Compound	Space group	System	Functional	Remark	Result
tetragonal CoNiCu2	No. 119	-	DFT (r2SCAN)	-	electronic density of states near the Fermi level (within about 0.4 eV) 0.747 states/eV per atom; spin polarisation of the electronic states near the Fermi level -59.37 %; maximum local spin moment 1.882 μ_B
1T-titanium disulphide	-	Sb-on-S substitution, under +1.5% of biaxial strain in the (0001) plane, 1 in 18	PBE+D3(BJ)	-	electronic density of states near the Fermi level (within about 0.4 eV) 0.380 states/eV per atom
hexagonal Zr2NiAs2	No. 194	Sc-on-Zr substitution, 8.33% Sc	DFT-PBE	doubtful: the k-mesh, or the interpolation on it, may be too coarse	electronic density of states near the Fermi level (within about 0.4 eV) 0.242 states/eV per atom
trigonal WZrSeTe3	No. 156	-	r2SCAN+rVV10	-	electronic density of states near the Fermi level (within about 0.4 eV) 0.366 states/eV per atom
PdPtTe2	R3m	As substituting for Te (next to 3 Pt), 25% As	rev-vdW-DF2	-	electronic density of states near the Fermi level (within about 0.4 eV) 0.506 states/eV per atom
orthorhombic Ti2PdAu	No. 25	Ga-on-Au substitution, 25% Ga	DFT-PBE	-	electronic density of states near the Fermi level (within about 0.4 eV) 1.091 states/eV per atom
fcc iridium	No. 225	neutral N interstitial, 27-atom cell	DFT-PBE	-	electronic density of states near the Fermi level (within about 0.4 eV) 0.936 states/eV per atom
orthorhombic AuAgHg2	No. 25	Pd-on-Au substitution, under -1.5% of biaxial strain in the (001) plane (on the ordered crystal's own axes), 25% Pd	revTPSS	-	electronic density of states near the Fermi level (within about 0.4 eV) 0.311 states/eV per atom
orthorhombic PbSiGe2	No. 25	P-on-Si substitution, 12.5% P	DFT-PBE	doubtful	electronic density of states near the Fermi level (within about 0.4 eV) 0.151 states/eV per atom
rhombohedral Y3Pd4	No. 148	neutral N interstitial, 28-atom cell	DFT (r2SCAN)	-	electronic density of states near the Fermi level (within about 0.4 eV) 0.444 states/eV per atom
tetragonal Fe5Co2PtNi2	No. 99	Au-on-Fe substitution (next to 4 Co, 4 Fe and 4 Ni), 5% Au	DFT-PBEsol	-	electronic density of states near the Fermi level (within about 0.4 eV) 0.923 states/eV per atom; spin polarisation of the electronic states near the Fermi level -50.15 %; net spin magnetisation per cell 70.53 μ_B; maximum local spin moment 2.756 μ_B
tetragonal Cr4FeRu3N2	No. 139	-	DFT-PBEsol	-	electronic density of states near the Fermi level (within about 0.4 eV) 1.139 states/eV per atom
WTaS2Se2	P3m1	-	optB88-vdW	-	electronic density of states near the Fermi level (within about 0.4 eV) 0.355 states/eV per atom
B2 ruthenium monoaluminide	No. 221	neutral vacancy on the Al sublattice, 32-atom cell	DFT-PBE	-	electronic density of states near the Fermi level (within about 0.4 eV) 0.873 states/eV per atom
hexagonal MoRu3	No. 194	vanadium-on-Mo substitution, 25% V	DFT (r2SCAN)	-	electronic density of states near the Fermi level (within about 0.4 eV) 0.995 states/eV per atom
FePtNi6	Fm-3m	Co substituting for Fe, 1 in 4	DFT (r2SCAN)	-	electronic density of states near the Fermi level (within about 0.4 eV) 0.799 states/eV per atom; spin polarisation of the electronic states near the Fermi level -61.08 %; net spin magnetisation per cell 29.55 μ_B; maximum local spin moment 3.251 μ_B